Calculated properties

B19 TiAu, -3% biaxial strain in the (100) plane; PBEsol; lowest optical phonon at the zone centre (negative if imaginary): 64.22 cm⁻¹
HgMoO4 (#15), +1.6% uniaxial strain along [100]; PBEsol (remark: without LO-TO splitting); highest zone-center phonon frequency: 905 cm⁻¹
CoSnF6 (#148); HSEsol; calculated band gap: 4.0 eV
ScInBiO2 (I4mm), +1.2% biaxial strain in the (001) plane; HSE06; volume: 19 Å³ per atom
ordered In0.75Al0.25P0.5As0.5 (#156), -4.5% uniaxial strain along [1-100], other dimensions held; PBEsol; lowest optical phonon at the zone centre (negative if imaginary): 31.55 cm⁻¹
ordered Cd0.5Hg0.5Se0.25S0.5Te0.25 (#6), +2% uniaxial strain along [010], other dimensions held; r2SCAN; energy relative to the unstrained cell: 2.576 meV/atom; uniaxial stress, positive in tension: 1.417 GPa
Pb2Zn3STe4 (R3m); r2SCAN (remark: without LO-TO splitting); highest zone-center phonon frequency: 245 cm⁻¹
ordered Ta0.4Nb0.6 (#69); MACE-MPA-0 (machine-learned potential); lowest optical phonon at the zone centre (negative if imaginary): 38.06 cm⁻¹